{"formula": "ordered ZrS1.5Te0.5", "sg": "P3m1, trigonal", "case": "-1% biaxial strain in the (0001) plane", "xc": "hybrid DFT (HSE06)", "mean density of states in a window of roughly ±0.2 eV centred on E_F [states/eV per atom]": 0.172}
{"formula": "Al5 As1 N2 Sb2", "sg": "R3m, rhombohedral", "xc": "hybrid DFT (HSE06)", "mean density of states in a window of roughly ±0.2 eV centred on E_F [states/eV per atom]": 0.202}
{"formula": "Ag3 Pt1", "sg": "P4/mmm, tetragonal", "xc": "HISS", "mean density of states in a window of roughly ±0.2 eV centred on E_F [states/eV per atom]": 0.270, "avg. Fermi velocity v_F [10⁵ m/s]": 11.57}
{"formula": "Al1 Cu1 Ta1", "sg": "P-62m, hexagonal", "case": "on the lattice of TaIrAl", "xc": "vdW-DF-cx", "mean density of states in a window of roughly ±0.2 eV centred on E_F [states/eV per atom]": 0.760}
{"formula": "C1 Hf1 Se1 Zr1", "sg": "R3m, rhombohedral", "case": "on the lattice of HfZrCS", "xc": "DFT (PBEsol)", "mean density of states in a window of roughly ±0.2 eV centred on E_F [states/eV per atom]": 0.097, "free-carrier plasma energy averaged over all directions [eV]": 1.575, "intraband plasma energy for polarisation parallel to the basal plane [eV]": 1.723, "intraband plasma frequency ω_p (E ∥ c) [eV]": 1.226, "directionally averaged resistivity–mean free path product [10⁻¹⁶ Ω m²]": 94.15, "(ρλ)_ab [10⁻¹⁶ Ω m²]": 79.62}
{"formula": "Ag3 Sn1", "sg": "Pmm2, orthorhombic", "xc": "WC", "remark": "doubtful: the k-mesh, or the interpolation on it, may be too coarse", "mean density of states in a window of roughly ±0.2 eV centred on E_F [states/eV per atom]": 0.292}
{"formula": "ordered CaHf0.5Zr0.5As2", "sg": "P2/m, monoclinic", "xc": "hybrid DFT (HSE06)", "mean density of states in a window of roughly ±0.2 eV centred on E_F [states/eV per atom]": 0.082, "Hill-averaged shear modulus G_H [GPa]": 53.44, "Hill Young's modulus E_H [GPa]": 130.1, "VRH Poisson's ratio": 0.218, "longitudinal sound speed in the polycrystalline material [km s⁻¹]": 5.015, "polycrystalline shear wave velocity [km s⁻¹]": 3.013}
{"formula": "Ag1 Al5 Cu4", "sg": "P4/mmm, tetragonal", "xc": "HSE03", "mean density of states in a window of roughly ±0.2 eV centred on E_F [states/eV per atom]": 0.264}
{"formula": "ordered Fe3Sn0.5Ge0.5", "sg": "P4/mmm, tetragonal", "case": "on the lattice of Fe6AlGe", "xc": "DFT (r2SCAN)", "mean density of states in a window of roughly ±0.2 eV centred on E_F [states/eV per atom]": 0.440, "spin polarisation near the Fermi level [%]": -3.95, "maximum atom-resolved spin moment [μ_B]": 2.653}
{"formula": "L12 Ni3Mn", "sg": "Pm-3m", "xc": "WC", "mean density of states in a window of roughly ±0.2 eV centred on E_F [states/eV per atom]": 1.129, "spin polarisation near the Fermi level [%]": 11.57, "maximum atom-resolved spin moment [μ_B]": 3.083, "measured": "ordered moment = 3.2 μB (for Mn, ordered alloy)"}
{"formula": "Al2 B2 Co3", "sg": "Cmmm, orthorhombic", "xc": "r²SCAN+rVV10", "mean density of states in a window of roughly ±0.2 eV centred on E_F [states/eV per atom]": 0.615}
{"formula": "C5 Si2 Ta2 V1", "sg": "P3m1, trigonal", "xc": "r²SCAN+SOC", "mean density of states in a window of roughly ±0.2 eV centred on E_F [states/eV per atom]": 0.383}